DFT results

crystal	space group	case	functional	remark	result
SnY4S7	P-3m1	-	SCAN+rVV10	-	cell volume per atom 25.4 A^3/atom
orthorhombic HgPb2S4Sn	Pmm2	-	SevenNet-0 (machine-learned potential)	without LO-TO splitting	top zone-centre optical mode 228 cm^-1
Ba2PtNi3	R-3m	-	GGA-PBEsol	-	lowest optical phonon frequency at Γ (imaginary shown as negative) 64.21 cm^-1
MnReB8	P2/m	on the lattice of MnFeB8	SCAN+rVV10	-	total magnetic moment per atom 0.06 μB/atom
tetragonal FeMn3Pt4	P4/mmm	-	LDA	not the ground state; doubtful: the cell isn't fully relaxed	E_form -0.09 eV/atom
Cl3Ti	-	two-dimensional crystal, uniaxial strain of +4% parallel to the shortest primitive vector	r²SCAN	-	total magnetic moment per atom 0.25 μB/atom
monoclinic CoNiSi2	P21	-	r²SCAN	-	cell volume per atom 10.8 A^3/atom
orthorhombic Al2As3In	Imm2	-	SevenNet-0+D3(BJ) (machine-learned potential)	-	G_VRH 24.66 GPa; Young's modulus (Voigt–Reuss–Hill average) 65.44 GPa; ν_VRH 0.327; empirically estimated Vickers hardness 3.724 GPa; polycrystalline P-wave velocity 4.641 km s⁻¹; transverse elastic wave velocity in the polycrystal 2.354 km s⁻¹